First-principles data

compound	system	method	remark	result
pristine Mo(110)	Cl atom (in Cl3Hf; bonded to Hf) of the adsorbed product of the step HfCl4 → HfCl3* + Cl*, at a coverage of 0.89/nm²	RPBE ΔSCF on r2SCAN+rVV10 geometries	its lab check passed, but had no case like this; the product may have lower forms; a charge-transfer final state, so the main line may lie higher	binding energy E_b of the chlorine 2p3/2 level with respect to the Fermi energy after calibration to one experimental line 198.87 eV
pristine Ta(110)	Cl atom (bonded to 3 Ta of the surface) of reacted HCl (split into Cl (on Ta) and H (on Ta)), at a coverage of 0.81/nm²	r2SCAN ΔSCF on r2SCAN+rVV10 geometries	other products may be lower	binding energy E_b of the chlorine 2p3/2 level with respect to the Fermi energy after calibration to one experimental line 199.79 eV
bare GaAs(110)	Cl atom (in ClH2Si; bonded to Si) of reacted SiH2Cl2 (split into ClH2Si (on As) and Cl (on Ga)), coverage 0.74 per nm²	PBEsol ΔSCF on r2SCAN+rVV10 geometries	its lab check passed, but had no case like this; other products may be lower	E_B(Cl 2p3/2) (adsorbate-free surface E_vac = 0, calibrated to one experimental line) 204.78 eV
α-cristobalite SiO2(101) with 4.9 single silanols per nm²	Cl atom (bonded to Ga; accepting an H bond from O; one of 3 alike) of intact adsorbed GaCl3, coverage 0.61 per nm²	r2SCAN ΔSCF on r2SCAN+rVV10 geometries	its lab check passed, but had no case like this	E_B(Cl 2p3/2) (adsorbate-free surface E_vac = 0, calibrated to one experimental line) 205.05 eV
pristine Co(0001)	Cl atom (bonded to 3 Co of the surface) of reacted ClF3 (split into Cl (on Co) and 3 × F (on Co)), at a coverage of 1.19/nm²	PBEsol ΔSCF on r2SCAN+rVV10 geometries	its lab check passed, but had no case like this; other products may be lower	binding energy E_b of the chlorine 2p3/2 level with respect to the Fermi energy after calibration to one experimental line 198.64 eV
gaseous dichloro(methyl)aluminium (AlMeCl2)	Cl atom (bonded to Al; one of 2 alike), isolated-molecule calculation	PBEsol ΔSCF on r2SCAN+rVV10 geometries	its lab check passed, but lacked some of these elements	E_B(Cl 2p3/2) (E_vac = 0, calibrated to one experimental line) 205.90 eV; chemical shift ΔE_b of the chlorine 2p3/2 binding energy relative to chlorine bonded to hydrogen in HCl vapour -1.49 eV
bare Pnma-NiSi(010) (shortest cell edge along b)	Cl atom (bonded to Mo, and to Si of the surface; one of 2 alike) of intact adsorbed MoCl5, at a coverage of 0.89/nm²	PBEsol ΔSCF on r2SCAN+rVV10 geometries	its lab check passed, but had no case like this; the thin slab distorts; the surface is metastable, as it has a lower form; partly dissociated, with a bond stretched by over 18%; at best metastable, as a reacted form is lower	binding energy E_b of the chlorine 2p3/2 level with respect to the Fermi energy after calibration to one experimental line 199.07 eV
hydroxylated (0001) surface of α-Al2O3 with a bridging OH density of 15.3 nm⁻²	Cl atom (in Cl3Hf; bonded to Hf; accepting an H bond from O; Cl-Hf 2.40 Å; one of 2 alike) of the adsorbed product of the step O-H* + HfCl4 → O-HfCl3* + HCl, at a coverage of 0.73/nm²	HSE06 ΔSCF on r2SCAN+rVV10 geometries	its lab check passed, but had no case like this; the product may have lower forms	E_B(Cl 2p3/2) (adsorbate-free surface E_vac = 0, calibrated to one experimental line) 202.86 eV
hydroxylated monoclinic HfO2(-111), with 2.3 terminal OH and 2.3 bridging OH per nm²	Cl atom (bonded to Mo, and to Hf of the surface; Cl-Mo 2.77 Å, Cl-surface Hf 2.56 Å) of intact adsorbed MoOCl4, coverage 0.76 per nm²	PBEsol ΔSCF on r2SCAN+rVV10 geometries	its lab check passed, but had no case like this; partly dissociated, with a bond stretched by over 18%; a bond of the surface opens	E_B(Cl 2p3/2) (adsorbate-free surface E_vac = 0, calibrated to one experimental line) 203.42 eV
gaseous tetrachlorooxomolybdenum (MoOCl4)	Cl atom (bonded to Mo; one of 4 alike), isolated-molecule calculation	r2SCAN ΔSCF on r2SCAN+rVV10 geometries	its lab check passed, but lacked some of these elements	E_B(Cl 2p3/2) (E_vac = 0, calibrated to one experimental line) 205.79 eV; chemical shift ΔE_b of the chlorine 2p3/2 binding energy relative to chlorine bonded to hydrogen in HCl vapour -1.60 eV; initial-state contribution to the Cl 2p3/2 core-level shift relative to Cl bonded to H in gas-phase HCl 0.39 eV; final-state term of ΔBE(Cl 2p3/2) vs. gas-phase HCl (reference Cl bonded to H) -1.99 eV
pristine Al(111)	Cl atom (bonded to Hf, and to Al of the surface; one of 2 alike) of intact adsorbed HfCl4, at a coverage of 0.91/nm²	r2SCAN ΔSCF on r2SCAN+rVV10 geometries	its lab check passed, but had no case like this	binding energy E_b of the chlorine 2p3/2 level with respect to the Fermi energy after calibration to one experimental line 199.02 eV
pristine Ru(0001)	Cl atom (in Cl2Si; bonded to Si) of reacted SiH2Cl2 (split into Cl2Si (on Ru) and 2 × H (on Ru)), at a coverage of 0.99/nm²	PBEsol ΔSCF on r2SCAN+rVV10 geometries	its lab check passed, but had no case like this; other products may be lower	binding energy E_b of the chlorine 2p3/2 level with respect to the Fermi energy after calibration to one experimental line 198.86 eV